copper (Cu) (Fm$\bar{3}$m), pair of substitutional vanadium (replacing copper) and interstitial oxygen atoms, 108-site supercell, pair separation 1.80 Å, 4 common host neighbors, O coordinated by 5 Cu by r²SCAN → V$_{rel}$(pair) − ΣV_rel(isolated defects) -0.7 Å^3, largest shift in position of any host atom 0.21 Å, net Bader charge of vanadium 1.17 e, d$_{min}$(V-Cu) 2.51 Å, distance of the vanadium atom from its nominal lattice position 0.10 Å, net Bader charge of oxygen -1.16 e